DFT results

Calculations on the elementary step Rh(acac)3* → Rh(acac)2* + acac* on Rh(111) with 1.3 acac nm⁻² preadsorbed (1.57 nm² cell, acac: acetylacetonate) with r2SCAN+rVV10//rev-vdW-DF2 (remark: the same calculation in rev-vdW-DF2 missed its lab check on clean surfaces' barriers; the energy of spin polarization is rev-vdW-DF2's; DFT didn't follow the whole path; the slab's lower magnetic state isn't used; further bonds break past the saddle) yield an activation barrier relative to the adsorbed reactant of 2.13 eV.

Calculations on the reaction vtms* → Si(CH3)2(CHCH2)* + CH3* on Al/Cu-terminated η2-CuAl(001) (axes b < c < a) (vtms: vinyltrimethylsilane, SiC5H12) with optB88-vdW//rev-vdW-DF2 (remark: the same calculation in rev-vdW-DF2 missed its lab check) yield an activation barrier relative to the adsorbed reactant of 1.62 eV and an E_TS − E(gas-phase reactant) of -0.21 eV.

With rev-vdW-DF2, we obtain for the reaction CH2* → CH* + H* on Al-terminated NiAl(100) (remark: this method missed its lab check) an activation barrier relative to the adsorbed reactant of 1.64 eV.

Calculations on the decomposition step of surface-bound cyclic CH2CH2CH2CH2CH2CH2CHCH to cyclic CH2CH2CH2CHCH2CH2CHCH plus adsorbed H on Ir(100) with optB88-vdW//rev-vdW-DF2 (remark: the same calculation in rev-vdW-DF2 missed its lab check) yield an activation barrier relative to the adsorbed reactant of 0.73 eV and an E_TS − E(gas-phase reactant) of -1.30 eV.

Calculations on splitting of Hf(HF)(NH)F* into Hf(NH)F* + HF* on the mixed hafnium/nitrogen-terminated HfN(100) surface with r2SCAN+rVV10//rev-vdW-DF2 (remark: the same calculation in rev-vdW-DF2 missed its lab check; freeing the products takes more than this barrier; a reactant or product has no intact minimum) yield an activation barrier relative to the adsorbed reactant of 0.36 eV.

With rev-vdW-DF2, we obtain for WCl6* → WCl5* + Cl* on the Si-terminated tetragonal WSi2(112) surface with 4.8 CH3/nm² preadsorbed (slab cell with a surface area of 1.24 nm²) (remark: this method missed its lab check on clean surfaces' barriers; includes a transfer of charge that depends on the cell, and is probably overstated; the barrier may be too high, as the path starts above the reactants' lowest state; the layer rearranges into a higher form than its reference, and a lower one may exist) an activation barrier relative to the adsorbed reactant of 0.69 eV.

Calculations on SiBr3Cl(ads) → SiBr2Cl(ads) + Br(ads) on HfSi(210) (Si termination, b < c < a setting) with rev-vdW-DF2 (remark: this method missed its lab check) yield an activation barrier relative to the adsorbed reactant of 0.11 eV and an E_TS − E(gas-phase reactant) of -0.77 eV.

With rev-vdW-DF2, we obtain for the elementary step HCHO* ⟶ HCO* + H* on a Ru(0001) surface precovered with trimethylenemethane, C(CH2)3, at 2.9 nm⁻² (1.02 nm² cell, tmm: trimethylenemethane) (remark: this method missed its lab check on clean surfaces' barriers) an activation barrier relative to the adsorbed reactant of 0.19 eV and a TS energy shift, covered minus clean surface, gas-referenced of 0.37 eV.